We ran r²SCAN+U shifted to the HSE06 gap on MnVO(PO4) (space group P-1, no. 2) and found that its index of refraction at 20° to the b-axis for a wavelength of 589 nm is 1.82, its refractive index at 589 nm at 37° to the c axis is 1.89 and its refractive index at 589 nm nearly parallel to a* is 1.94.
When SrCu2F8 (space group I-4) is calculated with r²SCAN shifted to the HSE06 gap, the ordinary refractive index at 589 nm is 1.79 and the refractive index at 589 nm for light polarized along c is 1.55.
When C28H18N6 (space group P-1, no. 2) is calculated with r²SCAN+rVV10 shifted to the HSE06 gap, the refractive index at 589 nm at 53° to the c axis is 1.01, the n(589 nm) at 16° from the a axis is 1.11 and the index of refraction at 42° to the b-axis for a wavelength of 589 nm is 2.13.
We ran r²SCAN+rVV10 shifted to the HSE06 gap on GeP (space group Cmc21) and found that its n (E ∥ a, λ = 589 nm) is 3.64, its index of refraction along b at a wavelength of 589 nm is 3.75 and its refractive index at 589 nm for light polarized along c is 3.72.
When bismuth diselenide (BiSe2) (space group C2/m, no. 12) is calculated with r²SCAN shifted to the HSE06 gap + spin-orbit coupling, the index of refraction along b at a wavelength of 589 nm is 4.50, the n(589 nm) at 62° from the a axis is 4.37 and the refractive index at 589 nm at 24° to the c axis is 4.82.
We ran r²SCAN shifted to the HSE06 gap on AgVO2(SeO3) (space group Pbcm, no. 57) and found that its n (E ∥ a, λ = 589 nm) is 2.19, its index of refraction along b at a wavelength of 589 nm is 2.40 and its refractive index at 589 nm for light polarized along c is 2.78.
When Ca2ZnHfS5 (space group Cmc2_1, no. 36) is calculated with r²SCAN shifted to the HSE06 gap, the n (E ∥ a, λ = 589 nm) is 2.71, the index of refraction along b at a wavelength of 589 nm is 2.62 and the refractive index at 589 nm for light polarized along c is 2.57.
We ran r²SCAN+rVV10 shifted to the HSE06 gap on BaGa2Te4 (space group Cccm, no. 66) and found that its n (E ∥ a, λ = 589 nm) is 3.40, its index of refraction along b at a wavelength of 589 nm is 3.03 and its refractive index at 589 nm for light polarized along c is 3.07.
We ran r²SCAN+rVV10 shifted to the HSE06 gap on Hg2SiF6 (space group P-1) and found that its n(589 nm) at 40° from the a axis is 1.69, its index of refraction at 52° to the b-axis for a wavelength of 589 nm is 1.71 and its index of refraction at 39° to the b-axis for a wavelength of 589 nm is 2.06.
When IrSb3S6 (space group P21/m) is calculated with r²SCAN+rVV10 shifted to the HSE06 gap, the n(589 nm) at 24° from the a axis is 3.81, the refractive index at 589 nm at 21° to the c axis is 4.00 and the index of refraction along b at a wavelength of 589 nm is 4.43.
When BiN2F3 (space group P2_1/m, no. 11) is calculated with r²SCAN shifted to the HSE06 gap + spin-orbit coupling, the refractive index at 589 nm at 21° to the c axis is 1.56, the index of refraction along b at a wavelength of 589 nm is 1.61 and the n(589 nm) at 17° from the a axis is 1.72.
We ran r²SCAN shifted to the HSE06 gap on Y2Cr4Ga3N3 (space group C2/c, no. 15) and found that its refractive index at 589 nm at 3° to the c axis is 4.08, its index of refraction along b at a wavelength of 589 nm is 4.20 and its refractive index at 589 nm nearly parallel to a* is 4.36.
When Cs3Ca2At2Cl5 (space group I4/mmm, no. 139) is calculated with r²SCAN shifted to the HSE06 gap + spin-orbit coupling, the ordinary refractive index at 589 nm is 1.82 and the refractive index at 589 nm for light polarized along c is 1.86.
We ran r²SCAN shifted to the HSE06 gap on SrCa4P8 (space group C2/m, no. 12) and found that its refractive index at 589 nm for light polarized nearly perpendicular to the ab plane is 3.21, its n(589 nm) at 3° from the a axis is 3.39 and its index of refraction along b at a wavelength of 589 nm is 3.50.
When NaPb2InCl6 (space group R3, no. 146) is calculated with r²SCAN shifted to the HSE06 gap + spin-orbit coupling, the ordinary refractive index at 589 nm is 2.15 and the refractive index at 589 nm for light polarized along c is 2.17.
When Ag2SnTeSe2 (space group Cmc2_1, no. 36) is calculated with r²SCAN+rVV10 shifted to the HSE06 gap, the n (E ∥ a, λ = 589 nm) is 3.22, the index of refraction along b at a wavelength of 589 nm is 3.11 and the refractive index at 589 nm for light polarized along c is 2.81.
When KLiIBr (space group P3m1, no. 156) is calculated with r²SCAN+rVV10 shifted to the HSE06 gap, the ordinary refractive index at 589 nm is 1.73 and the refractive index at 589 nm for light polarized along c is 1.71.
We ran r²SCAN+rVV10 shifted to the HSE06 gap on C14H15BrO3 (space group P2_1, no. 4) and found that its refractive index at 589 nm at 42° to the c axis is 1.59, its index of refraction along b at a wavelength of 589 nm is 1.76 and its n(589 nm) at 16° from the a axis is 1.87.
We ran r²SCAN+rVV10 shifted to the HSE06 gap on Na4La3BiS8 (space group R-3m, no. 166) and found that its ordinary refractive index at 589 nm is 2.59 and its refractive index at 589 nm for light polarized along c is 2.41.
When Sm3OSF5 (space group Pm, no. 6) is calculated with r²SCAN shifted to the HSE06 gap, the refractive index at 589 nm at 59° to the c axis is 1.88, the n(589 nm) at 30° from the a axis is 1.90 and the index of refraction along b at a wavelength of 589 nm is 1.97.
We ran r²SCAN+U shifted to the HSE06 gap on Mg14ZnNiO16 (space group P4/mmm, no. 123) and found that its ordinary refractive index at 589 nm is 1.73 and its refractive index at 589 nm for light polarized along c is 1.74.
We ran r²SCAN shifted to the HSE06 gap on KRhHF6 (space group P1, no. 1) and found that its refractive index at 589 nm at 44° to the c axis is 1.58, its index of refraction at 48° to the b-axis for a wavelength of 589 nm is 1.68 and its refractive index at 589 nm at 46° to the c axis is 1.76.
We ran r²SCAN+rVV10 shifted to the HSE06 gap on KPSeS2 (space group Immm, no. 71) and found that its n (E ∥ a, λ = 589 nm) is 2.44, its index of refraction along b at a wavelength of 589 nm is 2.29 and its refractive index at 589 nm for light polarized along c is 2.50.
When CmBr2Cl (space group Pm) is calculated with r²SCAN+rVV10 shifted to the HSE06 gap, the n (E ∥ a, λ = 589 nm) is 2.05, the refractive index at 589 nm normal to the ab plane is 2.07 and the index of refraction along b at a wavelength of 589 nm is 2.11.
We ran r²SCAN shifted to the HSE06 gap on Na5Co2S4Br (space group I4mm, no. 107) and found that its ordinary refractive index at 589 nm is 1.92 and its refractive index at 589 nm for light polarized along c is 2.11.
When CoAuF6 (space group P-1, no. 2) is calculated with r²SCAN+U+rVV10 shifted to the HSE06 gap, the index of refraction at 18° to the b-axis for a wavelength of 589 nm is 1.67, the refractive index at 589 nm at 13° to the c axis is 1.84 and the n(589 nm) at 49° from the a axis is 2.01.
We ran r²SCAN+rVV10 shifted to the HSE06 gap on FeIn2Te4 (space group I-42m, no. 121) and found that its ordinary refractive index at 589 nm is 3.57 and its refractive index at 589 nm for light polarized along c is 3.72.
We ran r²SCAN shifted to the HSE06 gap on BaLa2PtO5 (space group P4/mbm) and found that its ordinary refractive index at 589 nm is 2.28 and its refractive index at 589 nm for light polarized along c is 2.32.
We ran r²SCAN+U shifted to the HSE06 gap on Cu3Co3Te2O16 (space group P1, no. 1) and found that its n(589 nm) at 17° from the a axis is 2.94, its index of refraction at 29° to the b-axis for a wavelength of 589 nm is 2.73 and its refractive index at 589 nm at 54° to the c axis is 2.99.
We ran r²SCAN+rVV10 shifted to the HSE06 gap on KNaB2Cl8 (space group R-3, no. 148) and found that its ordinary refractive index at 589 nm is 1.71 and its refractive index at 589 nm for light polarized along c is 1.70.
When Rb2InGaF6 (space group R-3, no. 148) is calculated with r²SCAN shifted to the HSE06 gap, the ordinary refractive index at 589 nm is 1.65 and the refractive index at 589 nm for light polarized along c is 1.67.
When C13H10BrN3 (space group P2_1, no. 4) is calculated with r²SCAN+rVV10 shifted to the HSE06 gap, the n(589 nm) at 6° from the a axis is 1.66, the index of refraction along b at a wavelength of 589 nm is 2.12 and the refractive index at 589 nm for light polarized nearly perpendicular to the ab plane is 2.14.